Calculated properties

compound & case & method & remark & nearest nonbonded approach of adsorbate N to surface H [Å] & largest adsorption-induced change in Hf-C bond length [Å] & largest adsorption-induced change in Hf-N bond length [Å] & largest adsorption-induced change in C-N bond length [Å] \\
\hline
HfCp(NMe2)3 adsorbed on 4H-SiC(0001), with one OH on each top Si atom & coverage 1.02 per nm², intact & r²SCAN+rVV10 & an idealized termination & 2.42 & -0.065 & 0.030 & 0.013 \\